* a-SiO2 terminated by OH at an areal density of 4.1 nm⁻², those unreacted O-H bonds that were held in place (2 per cell) around the step O-H* + SiMe3(OMe) → O-SiMe2(OMe)* + CH4, 1.5 nm² cell: finite-field PBEsol (remark: not checked against measurements; one small patch, and a learned potential made the glass; the product may have lower forms; each bond is taken as a local mode) total stretching-mode intensity IIR after the reaction step (surface-normal field) 14 km/mol
* β-Si3N4(0001) with 6.0 NH2 and 6.0 NH per nm², those unreacted N-H bonds that were held in place (15 per cell) around the step N-HfCl(NH2)2* + NH3 → N-Hf(NH2)3* + HCl (earlier: HfCl4 binds at N-H and loses Cl as HCl, then NH3 replaces the grafted group's Cl with NH2, releasing HCl (twice)), 1.5 nm² cell: finite-field PBEsol (remark: not checked against measurements; each bond is taken as a local mode) total IR int. of their str. modes (before step, out-of-plane E-field) 166 km/mol
* dimerized Si(100)-(2×1) slab with one Si–OH and one Si–H bond per dimer (all Si–OH on the same side of the row), those unreacted O-H bonds that were held in place (1 per cell) around the step O-H* + O-MoO2Cl* → (O)2MoO2* + HCl (earlier: MoO2Cl2 binds at O-H and loses Cl as HCl), 1.2 nm² cell: finite-field PBEsol (remark: not checked against measurements; another conformer than in r2SCAN+rVV10; the product may have lower forms; each bond is taken as a local mode) total stretching-mode intensity IIR after the reaction step (surface-normal field) 9 km/mol
* Si0.5Ge0.5(100)-(2×1):H (one H bonded to each dimer atom), those unreacted Si-H bonds that were held in place (3 per cell) around the step Si-H* + HfCl4 → Si-HfCl3* + HCl, 1.2 nm² cell: finite-field PBEsol (remark: not checked against measurements; one random arrangement of the alloy; each bond is taken as a local mode) total IR int. of their str. modes (before step, out-of-plane E-field) 39 km/mol